DFT results

We ran binary-encounter-Bethe (BEB) theory on Hartree-Fock orbitals with an ωB97M-V threshold on gaseous W(CO)3 (name: tricarbonyltungsten) (remark: not checked against measurements; Hartree-Fock's electronic state may differ from DFT's) and found that its total electron-impact ionization cross section at 50 eV is 13.4 Å², its total electron-impact ionization cross section at 70 eV is 14.3 Å², its total electron-impact ionization cross section at 100 eV is 14.2 Å², its total electron-impact ionization cross section at 200 eV is 11.7 Å², its total electron-impact ionization cross section at 500 eV is 7.13 Å² and its total electron-impact ionization cross section at 1000 eV is 4.39 Å².

We ran ωB97M-V/SMD//B3LYP-D4 on the second transition state in the aqueous cleavage of the Si-N bond of Si(OPO(OH)2)(OH)2-NHSiH3 (a cluster model of nitride in phosphoric acid) by F⁻ (3 further explicit waters, etchant at 1 mol/L, associative path; at this point: 2 H transfers) and found that its Si-N Wiberg bond order (bond to the leaving group) is 0.60, its intrinsic atomic orbital charge on the central Si is 1.88 e and its intrinsic atomic orbital charge on the leaving N is -1.08 e.